r2SCAN+U run on C-type CrP3O9 (Cc) finished: single-crystal elastic constant C46 = 4.4 GPa